Computed values

- In3B3N4P2 [P3m1]: r²SCAN near-Fermi-level density of states (DOS, window half-width ≈ 0.4 eV) 0.118 states/eV per atom
- ZrSeTe [No. 2], at the lattice parameters of ReSeTe: rev-vdW-DF2 near-Fermi-level density of states (DOS, window half-width ≈ 0.4 eV) 0.418 states/eV per atom
- Pd9MoTa2 [No. 123], (001) in-plane biaxial strain of +3.6%, no out-of-plane cell relaxation: MVS near-Fermi-level density of states (DOS, window half-width ≈ 0.4 eV) 0.680 states/eV per atom, degree of spin polarisation around EF 37.59 %, maximum atom-resolved spin moment 2.907 μB
- Al2Mn [No. 123], 120-degree spiral spin configuration: GGA-PBEsol near-Fermi-level density of states (DOS, window half-width ≈ 0.4 eV) 0.779 states/eV per atom
- Sn2NbTaZrHf [No. 5]: GGA-PBEsol near-Fermi-level density of states (DOS, window half-width ≈ 0.4 eV) 0.569 states/eV per atom
- Ni2LaC4 [No. 141]: r²SCAN near-Fermi-level density of states (DOS, window half-width ≈ 0.4 eV) 0.346 states/eV per atom
- copper zinc germanium sulfide (Cu2ZnGeS4) [No. 40], +0.75% (100) biaxial strain: r²SCAN near-Fermi-level density of states (DOS, window half-width ≈ 0.4 eV) 0.296 states/eV per atom, elastic strain energy 0.528 meV atom⁻¹, mean in-plane stress (negative in compression) 0.723 GPa
- PbNi9Fe2 [No. 123]: rVV10 near-Fermi-level density of states (DOS, window half-width ≈ 0.4 eV) 0.861 states/eV per atom, degree of spin polarisation around EF -45.88 %, maximum atom-resolved spin moment 2.939 μB, atomic orbital magnetic moment (most magnetic element) 0.065 μB
- BiAgPdBaSb [No. 28]: r²SCAN near-Fermi-level density of states (DOS, window half-width ≈ 0.4 eV) 0.394 states/eV per atom
- Sn3InY12 [No. 123]: GGA-PBEsol near-Fermi-level density of states (DOS, window half-width ≈ 0.4 eV) 1.217 states/eV per atom
- Mn4P3 [C2/m], at 9 GPa: r²SCAN near-Fermi-level density of states (DOS, window half-width ≈ 0.4 eV) 0.465 states/eV per atom, degree of spin polarisation around EF -17.56 %, maximum atom-resolved spin moment 2.918 μB
- PtMoO4 [P2/c], on the lattice of NiMoO4: optB88-vdW near-Fermi-level density of states (DOS, window half-width ≈ 0.4 eV) 0.268 states/eV per atom
- Cu5Ir3Ti8 [No. 99], at the lattice parameters of Ti8Co3Cu5: LDA near-Fermi-level density of states (DOS, window half-width ≈ 0.4 eV) 0.842 states/eV per atom
- Fe3MnGd4Si4 [No. 121]: MS1 (remark: doubtful) near-Fermi-level density of states (DOS, window half-width ≈ 0.4 eV) 0.583 states/eV per atom, degree of spin polarisation around EF 16.69 %, maximum atom-resolved spin moment 7.022 μB
- HfCoSi [Pnma]: mBEEF near-Fermi-level density of states (DOS, window half-width ≈ 0.4 eV) 0.645 states/eV per atom
- Ni3MgLi2H9 [No. 164], +3% (0001) biaxial strain: r²SCAN near-Fermi-level density of states (DOS, window half-width ≈ 0.4 eV) 0.139 states/eV per atom, elastic strain energy 6.843 meV atom⁻¹, mean in-plane stress (negative in compression) 5.365 GPa